With r2SCAN+rVV10, we obtain for Ba2AgZrTe5 in Cmc21 a theoretical band gap of 0.00 eV.
With r²SCAN, we obtain for Sc2Ta4Al3C3 in C2/c a C 2p orbital occupancy per atom of 3.3 and an E_F-referenced center of mass of the occupied C 2p partial DOS of -4.33 eV.
With r2SCAN+rVV10, we obtain for Sr3SnSe4 in Pmm2 an elastic tensor component C44 of 16.6 GPa, an elastic tensor component C55 of 42.4 GPa and an elastic tensor component C66 of 17.9 GPa.
With r²SCAN, we obtain for NbMoSi in Pnma a real relative permittivity (n² − k²) at 633 nm of 4.6 and an ε_2 at 633 nm of 23.
With r²SCAN, we obtain for La4NiAl12 in Im-3m an Al 3p orbital occupancy per atom of 2.0 and an E_F-referenced center of mass of the occupied Al 3p partial DOS of -2.94 eV.
Calculations on tetragonal CeC2 in I4/mmm with r²SCAN yield a ⟨q_Bader⟩(Ce) of 1.85 e and a ⟨q_Bader⟩(C) of -0.93 e.
Calculations on BaMgAgSn2 in I-4m2 with r²SCAN yield an imaginary dielectric function ε_2 (interband only) at 3 eV of 13 and an imaginary dielectric function ε_2 (interband only) at 5 eV of 5.9.
With r²SCAN, we obtain for La2Pd3Sn2 in C2/m a spectral width of the indefinite-permittivity range of 0.00 eV and an average imaginary part of the interband relative permittivity (800–2500 nm) of 32.
With r²SCAN, we obtain for YSc2Rh in Cmcm (remark: elastically unstable) a mass per unit volume of 5.04 g/cm^3.
With r²SCAN, we obtain for Ti8CuAg3 in P4/mmm an elastic tensor component C11 of 212 GPa, an elastic tensor component C12 of 48.2 GPa, an elastic tensor component C13 of 110 GPa, an elastic tensor component C33 of 155 GPa, an elastic tensor component C44 of 82.9 GPa and an elastic tensor component C66 of 33.5 GPa.
Calculations on V4SnSiC2 in P-6m2 with r²SCAN yield a NN V–C separation of 2.03 angstrom, a NN V–Si separation of 2.53 angstrom and a NN V–Sn separation of 2.85 angstrom.
Calculations on YbVO3 in P-1 with r2SCAN+U yield a DOS at E_F of 0.62 per eV per atom.
With r²SCAN, we obtain for Ca3Mg in Cmcm an E_form of -0.01 eV per atom.
With r²SCAN, we obtain for LiHoS2 in R-3m a S NQCC (absolute value) of 0.456 MHz and a highest S NQR frequency of 0.228 MHz.
With r²SCAN, we obtain for SrEuH2Br2 in P4mm a ⟨q_Bader⟩(Sr) of 1.55 e, a ⟨q_Bader⟩(Eu) of 1.49 e, a ⟨q_Bader⟩(H) of -0.72 e and a ⟨q_Bader⟩(Br) of -0.80 e.
With r2SCAN+rVV10, we obtain for NbS2 in Cmcm a S NQCC (absolute value) of 6.04 MHz and a highest S NQR frequency of 3.02 MHz.